DFT results

At the MACE-MPA-0 (machine-learned potential) level, hexagonal BaCu (P6_3/mmc, hexagonal) shows a volume per atom of 37.0 A^3/atom.